Simulation summary

bare monoclinic ZrO2(-111), N atom (in C2H6N; bonded to 2 C, and to Zr of the surface; N-C 1.43 to 1.45 Å, N-surface Zr 2.13 Å) of the adsorbed product of the step Hf(NMe2)3* → Hf(NMe2)2* + NMe2* (earlier: Hf(NMe2)4 dissociates at its bond to NMe2), coverage 0.75 per nm² by HSE06 ΔSCF on r²SCAN+rVV10 geometries (remark: not checked against measurements; the product may have lower forms) -> N 1s binding energy shift relative to N bonded to 2 C and one Hf in gas-phase TDMAH -0.32 eV
(0001)-oriented β-Si3N4 with surface concentrations of 6.0 × 10¹⁴ OH/cm² and 6.0 × 10¹⁴ NH/cm², N atom (in C10H31N5Ta, which has no bond to the surface; bonded to H, 2 C and Ta; donating an H bond to O) of reacted Ta(NMe2)5 (turned into C10H31N5Ta (with H from the slab, with no bond to the surface)), coverage 0.67 per nm² by HSE06 ΔSCF on r²SCAN+rVV10 geometries (remark: not checked against measurements; the surface is metastable, as it has a lower form; other products may be lower) -> N 1s BE shift, ref. N bonded to 2 C and Ta in gaseous Ta(NMe2)5, averaged over 5 such atoms 2.32 eV
hydroxylated α-Al2O3 (0001) facet with bridge-bonded OH at a surface concentration of 15.3/nm², N atom (in a molecule with no bond to the surface; bonded to C and N; accepting 2 H bonds from O) of intact adsorbed 1,2,4-triazole, coverage 0.73 per nm² by PBEsol ΔSCF on r²SCAN+rVV10 geometries (remark: not checked against measurements) -> core-level N 1s binding-energy shift (relative to N bonded to C and N in gaseous triazole) -1.40 eV
silanol-terminated SiO2 (α-cristobalite, (101) face) with 4.9 single ≡Si–OH sites per nm², N atom (in C6H20N4Ta; bonded to 2 C and Ta; one of 2 alike) of the adsorbed product of the step O-Ta(NMe2)4* + NH3 → O-Ta(NH2)(NMe2)3* + HNMe2 (earlier: Ta(NMe2)5 binds at O-H and loses NMe2 as HNMe2), coverage 0.61 per nm² by r²SCAN ΔSCF on r²SCAN+rVV10 geometries (remark: not checked against measurements; the product may have lower forms) -> N 1s BE shift, ref. N bonded to 2 C and Ta in gaseous Ta(NMe2)5, averaged over 5 such atoms 0.79 eV, initial-state effect on the N 1s CLBE shift, referenced to N bonded to 2 C and Ta in Ta(NMe2)5 vapor, mean over 5 such atoms 1.27 eV, final-state effect in the N 1s core-level binding energy shift with respect to N coordinated to 2 C and Ta in gas-phase PDMAT, averaged over 5 such atoms -0.48 eV
bare monoclinic HfO2(001), N atom (bonded to H and 2 Si; donating an H bond to O) of intact adsorbed SiMe3(NHSiMe3), coverage 0.95 per nm² by r²SCAN ΔSCF on r²SCAN+rVV10 geometries (remark: not checked against measurements; the surface is metastable, as it has a lower form; at best metastable, as a reacted form is lower; a bond of the surface opens) -> N 1s BE shift relative to N bonded to H and 2 Si in gaseous SiMe3(NHSiMe3) -0.26 eV, initial-state part of the N 1s shift (relative to N bonded to H and 2 Si in gaseous SiMe3(NHSiMe3)) 0.93 eV, final-state (screening) part of the N 1s shift (relative to N bonded to H and 2 Si in gaseous SiMe3(NHSiMe3)) -1.19 eV
p(2×2) asymmetric-dimer reconstruction of clean Ge(100), N atom (in C9H17N2Zr; bonded to 2 C and Zr, and to Ge of the surface) of the adsorbed product of the step ZrCp(NMe2)3 → Zr(C5H5)(NMe2)2* + NMe2*, coverage 0.78 per nm² by PBEsol ΔSCF on r²SCAN+rVV10 geometries (remark: not checked against measurements; the product may have lower forms) -> N 1s CLS relative to gas-phase ZrCp(NMe2)3 reference (N bonded to 2 C and Zr, mean over 3 atoms) 0.84 eV
clean Mo(110), N atom (in C2H6N; bonded to 2 C, and to 2 Mo of the surface; one of 2 alike) of the adsorbed product of the step Ti(NMe2)3* → Ti(NMe2)2* + NMe2* (earlier: Ti(NMe2)4 dissociates at its bond to NMe2), coverage 0.89 per nm² by PBEsol ΔSCF on r²SCAN+rVV10 geometries (remark: not checked against measurements; the product may have lower forms) -> N 1s binding energy shift with respect to N bound to 2 C and one Ti in gas-phase TDMAT (work function of the adsorbate-free surface added) 0.38 eV
Si(100)-(2×1):H,OH with one of each on every dimer and all OH along the same edge of the row, N atom (in a molecule with no bond to the surface; bonded to 2 H and N; accepting an H bond from O; one of 2 alike) of intact adsorbed N2H4, coverage 0.85 per nm² by PBEsol ΔSCF on r²SCAN+rVV10 geometries (remark: not checked against measurements; the surface is metastable, as it has a lower form) -> N 1s core-electron binding energy shift (ΔCEBE) relative to N bound to 2 H and N in an isolated N2H4 molecule -0.43 eV
clean Cu(111), N atom (bonded to 2 C and Ti; N-C 1.45 Å, N-Ti 1.94 Å) of intact adsorbed Ti(NMe2)4, coverage 0.67 per nm² by PBEsol ΔSCF on r²SCAN+rVV10 geometries (remark: not checked against measurements; the hole is probably overscreened in this small cell; a charge-transfer final state, so the main line may lie higher) -> N 1s binding energy shift with respect to N bound to 2 C and one Ti in gas-phase TDMAT (work function of the adsorbate-free surface added) 0.20 eV
hydroxylated anatase TiO2(001), with 4.7 terminal OH per nm², N atom (in C11H24N3Zr; bonded to 2 C and Zr; N-C 1.44 to 1.45 Å, N-Zr 2.02 Å) of reacted ZrCp(NMe2)3 (turned into C11H24N3Zr (with H from the slab, on O)), coverage 0.78 per nm² by PBEsol ΔSCF on r²SCAN+rVV10 geometries (remark: not checked against measurements; the real surface's full reconstruction is left out; other products may be lower) -> N 1s CLS relative to gas-phase ZrCp(NMe2)3 reference (N bonded to 2 C and Zr, mean over 3 atoms) 0.07 eV
structurally distorted (100)-oriented cubic TaN with a bare surface, N atom (bonded to 3 H, and to Ta of the surface) of intact adsorbed NH3, coverage 0.65 per nm² by PBEsol ΔSCF on r²SCAN+rVV10 geometries (remark: not checked against measurements; the thin slab distorts; the surface is metastable, as it has a lower form; the slab is probably too thin, so it may be 0.4 eV off) -> shift in N 1s core ionisation energy (binding energy plus adsorbate-free surface work function) relative to nitrogen attached to 3 H in NH3 gas -1.07 eV
OH-terminated β-Ga2O3(010) with 5.8 terminal and 5.8 bridging hydroxyls per nm², N atom (in C8H24N4Ta; bonded to 2 C and Ta; one of 4 alike) of the adsorbed product of the step O-H* + Ta(NMe2)5 → O-Ta(NMe2)4* + HNMe2, coverage 0.73 per nm² by HSE06 ΔSCF on r²SCAN+rVV10 geometries (remark: not checked against measurements; the product may have lower forms) -> N 1s BE shift, ref. N bonded to 2 C and Ta in gaseous Ta(NMe2)5, averaged over 5 such atoms -0.70 eV
Ru(0001) with 1 ML of H in fcc sites, N atom (bonded to 2 H and C, and to Ru of the surface) of intact adsorbed MeNH2, coverage 0.99 per nm² by r²SCAN ΔSCF on r²SCAN+rVV10 geometries (remark: not checked against measurements) -> core-level N 1s binding-energy shift (relative to N bonded to 2 H and C in gaseous MeNH2, after adding the adsorbate-free surface's work function) -0.48 eV, initial-state part of the N 1s shift (relative to N bonded to 2 H and C in gaseous MeNH2, after adding the adsorbate-free surface's work function) 2.69 eV, final-state (screening) part of the N 1s shift (relative to N bonded to 2 H and C in gaseous MeNH2, after adding the adsorbate-free surface's work function) -3.17 eV
pseudomorphic Al0.25Ga0.75N/GaN(0001), N atom (bonded to 3 Ga at 1.87 to 1.98 Å and 1 Al at 1.94 Å; 3.3 Å from the defect's centre; 4.2 Å into the Al0.25Ga0.75N from the interface at the N face (000-1) of GaN) at an N vacancy (charge +3; 4.1 Å into the Al0.25Ga0.75N from the interface at the N face (000-1) of GaN) in a stack by PBEsol ΔSCF on HSE06 geometries (remark: atoms' shifts narrowly missed their lab check; one small model of the interface; the alloy is an ordered stand-in; includes this model's interface dipole) -> N 1s binding energy shift referenced to the average in the interior of defect-free GaN 1.12 eV, N 1s initial-state shift with respect to the average binding energy in the interior of the GaN without the defect 1.13 eV, final-state contribution to the N 1s binding-energy shift relative to the mean line inside defect-free GaN -0.01 eV
gaseous trimethylamine (NMe3), N atom (bonded to 3 C), isolated molecule by CCSD(T) with a fixed core hole on r²SCAN+rVV10 geometries -> N 1s core-level shift with respect to N bound to 3 H atoms in gaseous NH3 -0.80 eV
SiO2 on GaN(1-100), N atom (bonded to 1 Si at 1.76 Å and 3 Ga at 1.93 to 2.00 Å; 2.0 Å from the defect's centre; 0.9 Å into the GaN from the interface) at a Ga dangling bond (backed by three N) (charge 0; spin moment 1 μB; 0.7 Å into the GaN from the interface) in a stack by r²SCAN ΔSCF on HSE06 geometries (remark: atoms' shifts narrowly missed their lab check; one small model of the interface; the mean of any spin-split line) -> N 1s binding energy shift referenced to the average in the interior of defect-free GaN -0.05 eV
GaN, fluorine-zinc pair (F_N–Zn_Ga), charge +1, atom: N with 3 Ga at 1.91 to 1.93 Å and 1 Zn at 1.95 Å, 1.9 Å from the defect by PBEsol ΔSCF on r²SCAN geometries (remark: such values missed their lab check) -> N 1s core-level shift relative to the perfect crystal 0.07 eV
TiN(001)/a-Al2O3/TiN(001) (+5.2 O/nm²), N atom (bonded to 5 Ti at 2.07 to 2.20 Å; 3.1 Å from the defect's centre; in the electrode's outer plane) at N on O's site (1.9 Å into the amorphous Al2O3 from the electrode's outer plane) in a stack by LAK ΔSCF on r²SCAN geometries (remark: atoms' shifts narrowly missed their lab check; one small model of the interface; the stack has a lower, rebuilt form) -> XPS binding-energy shift of N 1s from the same atom's defect-free value -0.15 eV
ZrSiO4 (space group I41/amd), F on O's site next to N on O's site, charge 0, atom: N with 1 Si at 1.62 Å and 2 Zr at 2.08 to 2.14 Å, part of the defect by PBEsol ΔSCF on r²SCAN geometries (remark: such values missed their lab check) -> N 1s XPS chemical shift vs. N on the O site (q = -1) 0.64 eV
bare (010) surface of NiSi (space group Pnma, b < a and b < c), N atom (bonded to 2 C and Hf) of intact adsorbed Hf(NEtMe)4, coverage 0.44 per nm² by RPBE ΔSCF on r²SCAN+rVV10 geometries (remark: not checked against measurements; the thin slab distorts; the surface is metastable, as it has a lower form; a charge-transfer final state, so the main line may lie higher) -> core-level N 1s binding-energy shift (relative to N bonded to 2 C and Hf in gaseous Hf(NEtMe)4, after adding the adsorbate-free surface's work function) 0.44 eV
zinc-blende GaAs (space group F-43m), N on As's site next to Te on As's site, charge +1, atom: N with 4 Ga at 2.03 to 2.08 Å, part of the defect by HSE06 ΔSCF on r²SCAN geometries (remark: such values missed their lab check; one k-point can split like atoms by about 0.3 eV) -> N 1s XPS chemical shift vs. N on the As site (q = 0) 0.29 eV
GaN with Si3N4 films on its polar faces, N atom (bonded to 4 Ga at 1.88 to 2.03 Å; 2.9 Å from the defect's centre; 3.2 Å into the GaN from the interface at the N face (000-1) of GaN) at interstitial H (charge +1; 5.2 Å into the GaN from the interface at the N face (000-1) of GaN) in a stack by PBEsol ΔSCF on HSE06 geometries (remark: atoms' shifts narrowly missed their lab check; one small model of the interface) -> N 1s binding energy shift referenced to the average in the interior of defect-free GaN 0.78 eV, N 1s initial-state shift with respect to the average binding energy in the interior of the GaN without the defect 0.79 eV, final-state contribution to the N 1s binding-energy shift relative to the mean line inside defect-free GaN -0.01 eV
bare Al(111), N atom (in N2, which has no bond to the surface; bonded to N; one of 2 alike) of reacted N2O (split into N2 (with no bond to the surface) and O (on Al)), coverage 0.91 per nm² by PBEsol ΔSCF on r²SCAN+rVV10 geometries (remark: not checked against measurements; other products may be lower; a charge-transfer final state, so the main line may lie higher) -> N 1s XPS BE shift (ref. N bonded to N in N2O gas, adsorbate-free surface WF added) -3.88 eV
clean W(110), N atom (in C4H12N2Ti; bonded to 2 C and Ti) of the adsorbed product of the step Ti(NMe2)3* → Ti(NMe2)2* + NMe2* (earlier: Ti(NMe2)4 dissociates at its bond to NMe2), coverage 0.88 per nm² by PBEsol ΔSCF on r²SCAN+rVV10 geometries (remark: not checked against measurements; the product may have lower forms; the hole is probably overscreened in this small cell) -> N 1s binding energy shift with respect to N bound to 2 C and one Ti in gas-phase TDMAT (work function of the adsorbate-free surface added) -0.15 eV
clean Pt(111), N atom (bonded to 2 C and Hf, and to Pt of the surface; one of 2 alike) of intact adsorbed Hf(NMe2)4, coverage 0.94 per nm² by RPBE ΔSCF on r²SCAN+rVV10 geometries (remark: not checked against measurements) -> work-function-corrected N 1s BE shift (adsorbate-free surface Φ added) relative to N bonded to 2 C and Hf in gas-phase TDMAHf 0.63 eV
Al2O3 on GaN(0001), N atom (bonded to 4 Ga at 1.94 to 2.06 Å; 2.3 Å from the defect's centre; 1.4 Å into the GaN from the interface at the Ga face (0001) of GaN) at interstitial H (charge -1; 2.7 Å into the GaN from the interface at the Ga face (0001) of GaN) in a stack by PBEsol ΔSCF on HSE06 geometries (remark: atoms' shifts narrowly missed their lab check; one small model of the interface; the glass has partly ordered) -> N 1s binding energy shift referenced to the average in the interior of defect-free GaN -0.46 eV, N 1s initial-state shift with respect to the average binding energy in the interior of the GaN without the defect -0.40 eV, final-state contribution to the N 1s binding-energy shift relative to the mean line inside defect-free GaN -0.06 eV
Si3N4 on the polar faces of Al0.25Ga0.75N, N atom (bonded to 2 Si at 1.62 to 1.69 Å with an angle of 117°; 2.4 Å from the defect's centre; 3.9 Å into the amorphous Si3N4 from the interface at the N face (000-1) of Al0.25Ga0.75N) at interstitial H (charge -1; 5.4 Å into the amorphous Si3N4 from the interface at the N face (000-1) of Al0.25Ga0.75N) in a stack by r²SCAN ΔSCF on HSE06 geometries (remark: atoms' shifts narrowly missed their lab check; one small model of the interface; includes a wider rearrangement of the stack) -> XPS binding-energy shift of N 1s from the same atom's defect-free value -2.23 eV
Si2N2O on Si(001), N atom (bonded to 1 H at 1.02 Å and 2 Si at 1.75 Å; 4.6 Å from the defect's centre; 4.6 Å into the amorphous Si2N2O from the other interface) at an O vacancy (charge 0; 2.8 Å into the amorphous Si2N2O from the interface) in a stack by HSE06 ΔSCF (remark: atoms' shifts narrowly missed their lab check; one small model of the interface) -> XPS binding-energy shift of N 1s from the same atom's defect-free value -0.02 eV
chlorine-passivated Si0.5Ge0.5(100)-2×1 surface (one Cl on each dimer atom), N atom (bonded to 2 H and C, and to Si of the surface; donating 2 H bonds to Cl) of intact adsorbed aniline, coverage 0.82 per nm² by r²SCAN ΔSCF on r²SCAN+rVV10 geometries (remark: not checked against measurements; one random arrangement of the alloy) -> N 1s BE shift (ref. N bonded to 2 H and C in PhNH2 gas) 0.90 eV, initial-state part of the N 1s shift (relative to N bonded to 2 H and C in gaseous aniline) 3.25 eV, final-state (screening) part of the N 1s shift (relative to N bonded to 2 H and C in gaseous aniline) -2.35 eV
hydroxylated hexagonal La2O3(0001) with a surface OH concentration of 10.0 × 10¹⁴ cm⁻², N atom (in C7H12HfNO; bonded to 2 C and Hf, and to La of the surface) of the adsorbed product of the step O-Hf(C5H5)(NMe2)2* + H2O → O-Hf(C5H5)(NMe2)(OH)* + HNMe2 (earlier: HfCp(NMe2)3 binds at O-H and loses NMe2 as HNMe2), coverage 0.83 per nm² by r²SCAN ΔSCF on r²SCAN+rVV10 geometries (remark: not checked against measurements; one of several forms of this termination; the surface is metastable, as it has a lower form; the product may have lower forms; a little less sure, as it converged slowly) -> N 1s binding-energy shift relative to gas-phase HfCp(NMe2)3 (N bonded to 2 C and Hf), averaged over 3 atoms of this kind -1.63 eV, ΔEFS(N 1s) relative to N bonded to 2 C and Hf in gaseous HfCp(NMe2)3, mean over 3 such atoms -0.88 eV
(001)Si/Si3N4 structure, N atom (bonded to 1 H at 1.03 Å and 3 Si at 1.79 to 2.00 Å; bonded to the added H; 0.2 Å into the amorphous Si3N4 from the interface) at interstitial H (charge +1; 0.4 Å into the Si from the interface) in a stack by PBEsol ΔSCF on HSE06 geometries (remark: atoms' shifts narrowly missed their lab check; one small model of the interface) -> N 1s XPS peak shift toward higher binding energy from the average position inside the amorphous Si3N4 before the defect is introduced 1.65 eV, initial-state N 1s CLS vs. the mean line of the defect-free a-Si3N4 interior 2.02 eV, N 1s CLS, screening part (ref. mean line inside defect-free a-Si3N4) -0.37 eV
BN (space group F-43m, No. 216), silicon-vacancy pair (Si_B–V_B), charge -2, atom: N with 2 B at 1.46 Å and 1 Si at 1.61 Å, 1.6 Å from the defect by r²SCAN ΔSCF (remark: such values missed their lab check) -> N 1s core-level shift relative to the perfect crystal -3.11 eV, initial-state contribution to the N 1s core-level shift relative to the perfect crystal -3.32 eV, final-state contribution to the N 1s core-level shift relative to the perfect crystal 0.21 eV